We ran HSE12s on CoAl8 [I4/mmm] and found that its lowest q = 0 optical phonon frequency ν_opt (minus sign if imaginary) is 104.4 cm⁻¹.

We ran DFT (PBEsol) on KMgCuSe2 [P2/c] and found that its CBM effective mass is 0.34 m_e.

We ran revTPSS on In2AlP2As [Cm] and found that its calculated lowest direct band-gap energy E_dir is 1.063 eV.

When BeHg3S2Te2 [R3m] is calculated with r2SCAN meta-GGA, the G_VRH is 14.51 GPa, the polycrystalline Young's modulus (Hill) is 39.76 GPa, the single-crystal elastic constant C11 is 72.36 GPa, the single-crystal elastic constant C12 is 35.66 GPa, the single-crystal elastic constant C13 is 36.52 GPa and the single-crystal elastic constant C33 is 101.6 GPa.

We ran DFT (PBEsol) on MgNi2Ga [Fm-3m] and found that its mean density of states in a window of roughly ±0.2 eV centred on E_F is 0.591 states/eV per atom, its average Fermi velocity is 5.421 10⁵ m/s, its G_VRH is 43.51 GPa, its polycrystalline Young's modulus (Hill) is 118.1 GPa, its single-crystal elastic constant C11 is 153.8 GPa and its single-crystal elastic constant C12 is 129.6 GPa.

When Ga6BAs7 [R3m] is calculated with GW (G0W0 from r2SCAN), the calculated electronic band gap is 0.66 eV.

When CaCdSn [P63/mmc] is calculated with HSE06 hybrid DFT, the bulk modulus B_0 is 40 GPa.

We ran SCAN+rVV10 on Ba2AgAuIn [Pmmn] (remark: doubtful: it includes the strain energy of another functional's geometry) and found that its energy difference ΔE with respect to the Pmmm ordered configuration is -5.954 meV per atom.

We ran rVV10 on C10H7As3 [P-1] (remark: doubtful) and found that its CBM effective mass is 0.86 m_e.

We ran r2SCAN meta-GGA on KFeAlH6 [P312] (on the lattice of KOsAlH6) and found that its CBM effective mass is 1.41 m_e.

We ran DFT (PBEsol) on VRuPd2 [P4/mmm] (lattice parameters set to VRuCo2 values) and found that its single-crystal elastic constant C13 is 478.5 GPa, its single-crystal elastic constant C33 is 809.4 GPa, its single-crystal elastic constant C44 is 340.4 GPa, its polycrystalline Poisson's ratio ν (Hill average) is 0.319, its isotropic aggregate V_P is 8.167 km/s and its v_t (polycrystal) is 4.210 km/s.

We ran PET-MAD-S 1.6 (machine-learned potential) on LaYSbBi [R3m] (+2% uniaxial strain along [11-20]) and found that its average volume per atom is 33.6 Å³/atom.

When iron(II) sulfide [P-6m2] (under 6 GPa pressure) is calculated with DFT-LDA (remark: not the ground state), the net spin moment is 0.81 Bohr magnetons per atom.

When Mg3CdZn3O7 [R3m] (under biaxial strain of +2.4% in the (0001) plane) is calculated with TASK, the calculated lowest direct band-gap energy E_dir is 1.840 eV.

When Sr2IrZn [P21/m] is calculated with DFT-LDA, the mean density of states in a window of roughly ±0.2 eV centred on E_F is 0.400 states/eV per atom.

We ran N12 on GaAl2B2As5 [R3m] and found that its heat of formation is -0.01 eV atom⁻¹.